aminated monoclinic HfO2(001), with 3.8 bridging NH2 and 3.8 bridging OH per nm², surface Hf atom (bonded to 6 O; 1.7 Å below the adsorbate-free surface's top heavy atom) beside reacted Hf(NMe2)4 (turned into C8H25HfN4 (with H from the slab, on N and O)), coverage 0.95 per nm²
functional: r2SCAN ΔSCF on r2SCAN+rVV10 geometries
remark: its lab check passed, but had no case like this; the surface is metastable, as it has a lower form; its calibration, in a metal, may not carry over; other products may be lower; less sure for a transition metal in a compound
core-level Hf 4f7/2 binding energy (from the vacuum level of the adsorbate-free surface, calibrated to one measured line): 20.36 eV

interstitial O near the interface of amorphous HfO2 on amorphous InGaZn4O7, 1.0 Å into the amorphous InGaZn4O7 from interface 2, bonded to 2 O at charge +2, bonded to 2 Hf + 1 Zn at charge -2
functional: HISS
remark: one site in one model; the defect moves or rebonds away from this site; the same calculation in HSE06 missed its lab check
effective correlation energy U (charge +1): -0.94 eV

SiO₂(101) (α-cristobalite, 4.9 single silanols/nm²), reaction Y-O-H* + LaCp3 → Y-O-La(C5H5)2* + CpH (next cycle's ligand exchange; following O-H* + YCp3 → O-Y(C5H5)2* + CpH and then O-Y(C5H5)2* + H2O → O-Y(C5H5)(OH)* + CpH and then O-Y(C5H5)(OH)* + H2O → O-Y(OH)2* + CpH; the grafted Y is bonded to three O and one OH of the surface), periodic cell with a 1.63 nm² cross section
functional: RPBE//r2SCAN+rVV10
remark: r2SCAN+rVV10 missed its lab check on barriers; a surface group had already gained or lost an atom, unlike in the equation; the starting fragment isn't quite the equation's
activation barrier (from the adsorbed state): 0.98 eV
transition-state energy (relative to the separated reactants): 0.53 eV
reverse barrier (from the adsorbed products): 0.31 eV
overall barrier (largest rise from any state to a later one, desorption included): 0.98 eV

sapphire (Al₂O₃), Hf(Al)-C(O) pair, most stable configuration of each charge state
functional: r2SCAN
remark: the supercell may bias an open shell's anisotropy; not checked against measurements
slope of the formation energy with tensile biaxial strain in the (001) plane (charge 0): -411 meV/%
slope of the formation energy with tensile strain under uniaxial stress along [100] (charge 0, minimum over orientations): -145 meV/%
slope of the formation energy with tensile strain under uniaxial stress along [100] (charge 0, maximum over orientations): -145 meV/%

a single Mn adatom at a B step (with a triangular microfacet) of Ag(111)
functional: transition-state theory on PBEsol with r2SCAN+rVV10's prefactor
remark: the same calculation in r2SCAN+rVV10 missed its lab check on barriers; the prefactor is assumed, and may be tenfold off
rate per path of descending the step by exchange (25 °C): 4.2e+10 s⁻¹

HfSiO4 (space group I41/amd), Ti on Hf's site next to a vacancy of O, charge -2, spin 1, about Cs symmetry, nucleus: Hf with 7 O at 2.07 to 2.27 Å, 3.28 Å from the atom with the most spin
functional: r2SCAN on HSE06 geometries
net spin on the atom (in its Voronoi cell): 0.092 electrons

the reaction CH3CH2OH* → CH2CH2OH* + H* on Mo(110) precovered with 4.5 N(CH3)2 per nm², 1.12 nm² cell
functional: RPBE//rev-vdW-DF2
remark: the layer rearranges into a higher form than its reference, and a lower one may exist
reverse activation barrier from the separately adsorbed products: 0.73 eV
energy of the transition state relative to the gas-phase reactant: 1.73 eV

amorphous indium gallium zinc oxide with an atomic ratio of In:Ga:Zn = 10:1:1, O atom (bonded to 3 In and 1 Zn; 3.05 Å from the defect) at an O vacancy with one H 2.7 Å away (charge -1; as H on metal; the missing O was bonded to 3 In; the metals nearest to the vacant site are Ga at 1.6 Å, In at 2.1 Å, In at 2.1 Å, In at 2.2 Å and In at 3.9 Å)
functional: HSE06 on r2SCAN geometries
remark: such values missed their lab check; a learned potential made the glass; it may ionize in a larger cell; metals trap two of the electrons, and in HSE06 such forms are almost never as stable as charge +1
quadrupole coupling C_Q of ¹⁷O: 2.34 MHz

a-In-Ga-O (cation ratio In:Ga = 1:5), O atom (of a hydroxyl; neighbours Ga at 1.87 Å (which has 4 O), Ga at 2.06 Å (5 O); H at 0.972 Å; 0.97 Å from the defect) at interstitial H (charge +1; as a hydroxyl; nearest metals Ga at 2.4 Å, Ga at 2.5 Å, Ga at 2.6 Å, Ga at 2.8 Å and Ga at 3.1 Å)
functional: LAK on r2SCAN geometries
remark: such values missed their lab check; a learned potential made the glass; includes a lasting rearrangement of the glass
quadrupole coupling C_Q of ¹⁷O: 6.79 MHz
field-gradient asymmetry η: 0.81

amorphous indium gallium zinc oxide with an atomic ratio of In:Ga:Zn = 2:1:1, O atom (bonded to 2 In, 1 Ga and 1 Zn; 2.91 Å from the defect) at an O vacancy with one H 2.2 Å away (charge -1; as H on metal; the missing O was bonded to 1 In and 2 Ga; the metals nearest to the vacant site are Ga at 1.0 Å, Ga at 1.8 Å, In at 2.7 Å, In at 3.0 Å and Zn at 3.4 Å)
functional: LAK on r2SCAN geometries
remark: such values missed their lab check; a learned potential made the glass; metals trap two of the electrons, and in HSE06 such forms are almost never as stable as charge +1; the sign means little, as η is near 1
quadrupole coupling C_Q of ¹⁷O: -1.63 MHz

cleavage of the Si–Si bond in the Si cluster model Si(OH)₃-SiH₂SiH₃ by aqueous OH⁻, 3 additional explicit H₂O, etchant at 1 mol L⁻¹, associative reaction path
functional: r2SCAN-D4/SMD//B3LYP-D4
remark: this method missed its lab check
Gibbs energy of the reactant complex relative to the separated reactants (25 °C): -23.8 kJ/mol
Gibbs energy of the first transition state relative to the separated reactants (Si-O forms, 25 °C): 26.8 kJ/mol
Gibbs energy of the first intermediate relative to the separated reactants (adduct, 25 °C): 6.9 kJ/mol
Gibbs energy of the second transition state relative to the separated reactants (Si-Si breaks, 25 °C): 13.8 kJ/mol
Gibbs energy of the second intermediate relative to the separated reactants (with the bond broken and a new group on the center, 25 °C): -34.2 kJ/mol
Gibbs energy of the third transition state relative to the separated reactants (H transfer, 25 °C): -33.5 kJ/mol

interstitial O in amorphous InGaZnO4, at a site where it rests at charge 0 as a peroxide ion, with O bonded to Ga at 1.86 Å, and O bonded to Zn at 2.01 Å, In at 2.15 Å, Fermi level at the conduction band minimum, against ½O2
functional: HSE06 (relaxed in HSE06)
remark: a learned potential made the glass; not checked against measurements, and a related check on crystals missed; one site in one model; includes a lasting rearrangement of the glass
formation energy (charge -2): -1.52 eV

a-Ga-Zn-O (cation ratio Ga:Zn = 5:1), O atom (bonded to 3 Ga and 1 Zn; 3.37 Å from the defect) at interstitial H (charge -1; as a hydroxyl; nearest metals Zn at 2.2 Å, Ga at 2.6 Å, Ga at 2.7 Å, Ga at 2.8 Å and Ga at 2.9 Å)
functional: LAK on r2SCAN geometries
remark: such values missed their lab check; a learned potential made the glass; metals trap two of the electrons; includes a lasting rearrangement of the glass
quadrupole coupling C_Q of ¹⁷O: -3.05 MHz

wurtzite GaN, Fᵢ-Ge(Ga) pair, spin-1/2 center with charge +1 and roughly C1 symmetry
functional: DD-PBE0 on HSE06 geometries
remark: this charge is never the stable one
net spin on all the F atoms: 0.07 electrons
net spin on all the Ga atoms: -0.01 electrons
net spin on all the Ge atoms: 0.00 electrons
net spin on all the N atoms: 0.94 electrons

wurtzite GaN co-doped with Be (8.33% of cation sites) and Hf (8.33% of cation sites), zero stress, one Ga₄₀Be₄Hf₄N₄₈ SQS supercell, coherent switching path through the planar layered-hexagonal structure
functional: PBEsol
remark: the same calculation in r2SCAN+rVV10 missed its lab check; real films switch at far lower fields
intrinsic coercive field from the path's steepest slope (forward): 28.2 MV/cm
intrinsic coercive field from the path's steepest slope (backward): 28.7 MV/cm

SiHCl₃* dissociation to SiCl₃* + H* on the (110) face of Si-terminated Mo₃Si carrying 3.7 N(CH₃)₂ per nm², simulation cell of 1.35 nm² in the surface plane
functional: r2SCAN+rVV10//rev-vdW-DF2
remark: the same calculation in rev-vdW-DF2 missed its lab check on clean surfaces' barriers; the layer rearranges into a higher form than its reference, and a lower one may exist; the search may have missed a lower arrangement of the layer; any barrier to entering the layer is left out
energy of the transition state relative to the gas-phase reactant: 0.14 eV